{"compound": "Ga4OSe4", "space_group": "R-3m, #166", "method": "DFT (r2SCAN)", "net magnetization [Bohr magnetons per atom]": 0.00}